Calculated properties

- isolated Pd adatom on an unsupported InSe monolayer: DFT-HSE06 q at E<sub>F</sub> = E<sub>VBM</sub> + E<sub>g</sub>/2 0.00 e, only thermodynamically stable charge state 0.00 e
- a vacancy of S beside a vacancy of S in the same plane in free-standing monolayer MoSSe (Janus 2H): r2SCAN+rVV10 q at E<sub>F</sub> = E<sub>VBM</sub> + E<sub>g</sub>/2 0.00 e
- Ti adatom on free-standing monolayer phosphorene: dielectric-dependent range-separated hybrid r2SCAN q at E<sub>F</sub> = E<sub>VBM</sub> + E<sub>g</sub>/2 0.00 e, maximum stable defect charge q<sub>max</sub> 1 e, lower end of the range of stable charges 0.00 e
- N_S in free-standing monolayer 1T-SnS<sub>2</sub>: rev-vdW-DF2 (remark: a further charge may be stable) q at E<sub>F</sub> = E<sub>VBM</sub> + E<sub>g</sub>/2 0.00 e
- Au adatom on a freestanding 2H-MoS<sub>2</sub> monolayer: rev-vdW-DF2 q at E<sub>F</sub> = E<sub>VBM</sub> + E<sub>g</sub>/2 0.00 e
- Au substitutional at the Se site of freestanding single-layer 2H-MoSe<sub>2</sub>: DFT-HSE06 q at E<sub>F</sub> = E<sub>VBM</sub> + E<sub>g</sub>/2 0.00 e, maximum stable defect charge q<sub>max</sub> 1 e, lower end of the range of stable charges -1 e
- In on W's site in free-standing monolayer 2H-WSe2: DFT-HSE06 (remark: a charge is only barely stable) q at E<sub>F</sub> = E<sub>VBM</sub> + E<sub>g</sub>/2 0.00 e, maximum stable defect charge q<sub>max</sub> 1 e, lower end of the range of stable charges -2 e
- O-site N in free-standing BiOCl single layer: r2SCAN+rVV10 (remark: a further charge may be stable) q at E<sub>F</sub> = E<sub>VBM</sub> + E<sub>g</sub>/2 -1 e
- tungsten-for-sulfur substitution paired with a neighbouring sulfur vacancy within the same sulfur sublayer of free-standing 1L 2H-WS<sub>2</sub>: dielectric-dependent range-separated hybrid r2SCAN q at E<sub>F</sub> = E<sub>VBM</sub> + E<sub>g</sub>/2 0.00 e, maximum stable defect charge q<sub>max</sub> 1 e, lower end of the range of stable charges -1 e
- adsorbed O adatom on a free-standing single puckered layer of SnS: dielectric-dependent range-separated hybrid r2SCAN (remark: a charge is only barely stable) q at E<sub>F</sub> = E<sub>VBM</sub> + E<sub>g</sub>/2 0.00 e, maximum stable defect charge q<sub>max</sub> 2 e, lower end of the range of stable charges -2 e
- vanadium on B's site in free-standing monolayer h-BN: rev-vdW-DF2 q at E<sub>F</sub> = E<sub>VBM</sub> + E<sub>g</sub>/2 0.00 e
- N substitutional at the Te site of freestanding single-layer 2H-WTe<sub>2</sub>: dielectric-dependent range-separated hybrid r2SCAN (remark: a charge is only barely stable) q at E<sub>F</sub> = E<sub>VBM</sub> + E<sub>g</sub>/2 -1 e, maximum stable defect charge q<sub>max</sub> 1 e, lower end of the range of stable charges -1 e
- Nb_Zr in free-standing monolayer β-ZrNCl: r2SCAN+rVV10 q at E<sub>F</sub> = E<sub>VBM</sub> + E<sub>g</sub>/2 1 e
- Al on Sn's site in free-standing monolayer 1T-SnSe2: r2SCAN+rVV10 q at E<sub>F</sub> = E<sub>VBM</sub> + E<sub>g</sub>/2 -1 e
- O2 on Se's site in free-standing monolayer 1T-PtSe2: rev-vdW-DF2 q at E<sub>F</sub> = E<sub>VBM</sub> + E<sub>g</sub>/2 0.00 e
- N at the S site of monolayer GeS in its puckered, phosphorene-type phase (free-standing): rev-vdW-DF2 q at E<sub>F</sub> = E<sub>VBM</sub> + E<sub>g</sub>/2 -1 e
- adsorbed Au atom (Au_ad) on free-standing monolayer 1T-HfS<sub>2</sub>: dielectric-dependent range-separated hybrid r2SCAN q at E<sub>F</sub> = E<sub>VBM</sub> + E<sub>g</sub>/2 1 e, maximum stable defect charge q<sub>max</sub> 1 e, lower end of the range of stable charges -1 e
- O at the Se site of monolayer GeSe in its puckered, phosphorene-type phase (free-standing): dielectric-dependent range-separated hybrid r2SCAN q at E<sub>F</sub> = E<sub>VBM</sub> + E<sub>g</sub>/2 0.00 e, maximum stable defect charge q<sub>max</sub> 0.00 e, lower end of the range of stable charges -2 e
- Ga-site Cu in free-standing GaS single layer: rev-vdW-DF2 q at E<sub>F</sub> = E<sub>VBM</sub> + E<sub>g</sub>/2 0.00 e
- vacancy of Se in free-standing monolayer WSSe (Janus 2H): rev-vdW-DF2 q at E<sub>F</sub> = E<sub>VBM</sub> + E<sub>g</sub>/2 0.00 e
- isolated Cl adatom on an unsupported GaSe monolayer: dielectric-dependent range-separated hybrid r2SCAN q at E<sub>F</sub> = E<sub>VBM</sub> + E<sub>g</sub>/2 0.00 e, maximum stable defect charge q<sub>max</sub> 1 e, lower end of the range of stable charges -1 e
- adsorbed H atom (H_ad) on free-standing monolayer 1T-ZrS<sub>2</sub>: DFT-HSE06 q at E<sub>F</sub> = E<sub>VBM</sub> + E<sub>g</sub>/2 1 e, maximum stable defect charge q<sub>max</sub> 1 e, lower end of the range of stable charges 0.00 e
- Mo-site Si in free-standing MoSi<sub>2</sub>N<sub>4</sub> single layer: rev-vdW-DF2 q at E<sub>F</sub> = E<sub>VBM</sub> + E<sub>g</sub>/2 -1 e
- oxygen-for-tellurium substitution paired with a neighbouring tellurium vacancy within the same tellurium sublayer of free-standing 1L 2H-MoTe<sub>2</sub>: r2SCAN+rVV10 q at E<sub>F</sub> = E<sub>VBM</sub> + E<sub>g</sub>/2 0.00 e